Calculations on Cd1 Mg1 O3 Zn1 [P3m1] (under biaxial strain of -0.5% in the (0001) plane) with MACE-MPA-0 (machine-learned potential) yield an E_strained − E_unstrained of 0.310 meV atom⁻¹ and a half-trace of the in-plane stress tensor (compression negative) of -0.725 GPa. With PBE, we obtain for Al1 N3 Sc2 [P-3m1] (+1.6% axial strain along [0001] at fixed cross-section) an E_strained − E_unstrained of 3.520 meV atom⁻¹ and a uniaxial stress (tension positive) of 7.331 GPa. Calculations on La2Mn2I [P-6m2] (+1.5% shear strain between [1-100] and [0001]) with PET-OMAD-S (machine-learned potential) yield an E_strained − E_unstrained of 0.517 meV atom⁻¹ and a shear stress of 0.486 GPa. Calculations on Cs2 I6 Pd1 [I4/mmm] (+1% biaxial strain parallel to (001), zero out-of-plane strain) with PBEsol yield an E_strained − E_unstrained of 0.777 meV atom⁻¹ and a half-trace of the in-plane stress tensor (compression negative) of 0.325 GPa. With r²SCAN, we obtain for Ge1 N8 Si5 [Cc] (+2% biaxial strain parallel to (001), zero out-of-plane strain) (remark: doubtful) an E_strained − E_unstrained of 13.79 meV atom⁻¹. With PET-OMAD-S (machine-learned potential), we obtain for Ga1 In1 N2 [P3m1] (ε_[0001] = -1%, uniaxial) an E_strained − E_unstrained of 1.058 meV atom⁻¹ and a uniaxial stress (tension positive) of -2.476 GPa. With PW91, we obtain for C1 N4 Si2 [Aea2] (under biaxial strain of +1.2% in the (001) plane) an E_strained − E_unstrained of 3.914 meV atom⁻¹ and a half-trace of the in-plane stress tensor (compression negative) of 4.043 GPa. With PET-OMat-S (machine-learned potential), we obtain for B1 In1 P2 [R3m] (under biaxial strain of +1.5% in the (10-10) plane) an E_strained − E_unstrained of 4.284 meV atom⁻¹ and a half-trace of the in-plane stress tensor (compression negative) of 2.571 GPa. With MACE-MPA-0 (machine-learned potential), we obtain for Hf5 N5 O2 [C2/m] (ε_[010] = -1%, uniaxial) an E_strained − E_unstrained of 1.501 meV atom⁻¹ and a uniaxial stress (tension positive) of -4.166 GPa. With PBE, we obtain for Ge1 Si1 [Pm] (+2% biaxial strain parallel to (001), zero out-of-plane strain) (remark: doubtful) an E_strained − E_unstrained of 10.19 meV atom⁻¹. With MACE-MPA-0+D3(BJ) (machine-learned potential), we obtain for As2 Ga4 In1 P3 [R3m] (under biaxial strain of -2% in the (10-10) plane) an E_strained − E_unstrained of 7.993 meV atom⁻¹ and a half-trace of the in-plane stress tensor (compression negative) of -2.894 GPa. Calculations on Fe4Pt5Ni7 [P-4m2] (+1.5% shear strain between [100] and [001]) with MACE-MPA-0 (machine-learned potential) yield an E_strained − E_unstrained of 1.087 meV atom⁻¹ and a shear stress of 1.801 GPa.